crystal	space group	functional	result
magnesium copper silver antimonide Mg<sub>4</sub>CuAg<sub>3</sub>Sb<sub>4</sub>	I-4c2, No. 120	r2SCAN meta-GGA	mass per unit volume 6.19 g/cm^3; energy relative to competing phases 40 meV per atom; cohesive energy E<sub>c</sub> 2.72 eV/atom
TlIn<sub>2</sub>P<sub>3</sub>S<sub>12</sub>	C2, No. 5	r2SCAN+rVV10	mass per unit volume 3.47 g/cm^3; energy relative to competing phases 28 meV per atom; cohesive energy E<sub>c</sub> 3.48 eV/atom
CrSiS<sub>3</sub>	P-31m, No. 162	r2SCAN+rVV10	mass per unit volume 3.05 g/cm^3; energy relative to competing phases 33 meV per atom; cohesive energy E<sub>c</sub> 4.38 eV/atom
BiAsO<sub>3</sub>	P2<sub>1</sub>/c, No. 14	r2SCAN+D4	mass per unit volume 6.80 g/cm^3
Zr-Ni-Be compound ZrNi<sub>2</sub>Be<sub>3</sub>	P6/mmm, No. 191	r2SCAN+rVV10	mass per unit volume 5.86 g/cm^3; energy relative to competing phases -31 meV per atom; cohesive energy E<sub>c</sub> 5.02 eV/atom; Fermi-level density of states 0.55 per eV per atom
indium tin arsenide InSn<sub>3</sub>As	Imm2, No. 44	r2SCAN+rVV10	mass per unit volume 5.63 g/cm^3; energy relative to competing phases 42 meV per atom; cohesive energy E<sub>c</sub> 3.29 eV/atom; Fermi-level density of states 0.01 per eV per atom
Mn-Pd compound MnPd<sub>2</sub>	Pnma, No. 62	r2SCAN meta-GGA	mass per unit volume 9.95 g/cm^3; cohesive energy E<sub>c</sub> 4.26 eV/atom; Fermi-level density of states 0.201 per eV per atom
calcium tantalum nitride CaTaN<sub>2</sub>	Fd-3m, No. 227	r2SCAN meta-GGA	mass per unit volume 8.63 g/cm^3; energy relative to competing phases 31 meV per atom; cohesive energy E<sub>c</sub> 6.30 eV/atom; Fermi-level density of states 0.22 per eV per atom